DFT results

low-density a-InGaZnO₄ (ρ = 4.75 g/cm³), O atom (bonded to 1 In and 2 Ga; 3.07 Å from the defect) at interstitial H (charge -1; as H on metal; nearest metals Zn at 1.7 Å, In at 2.2 Å, In at 2.2 Å, Ga at 2.9 Å and In at 3.3 Å)
functional: DFT-r2SCAN
remark: not checked against measurements; a learned potential made the glass; usually not the lowest form at this charge; includes a lasting rearrangement of the glass; without the cell's charged background, about 0.2 eV higher per unit of positive charge; with the core hole its sign may differ
O 1s binding energy shift in the initial-state approximation, relative to the O mean in the pristine film: 0.38 eV
O 1s binding energy shift in the initial-state approximation, relative to the same atom without the defect: -0.06 eV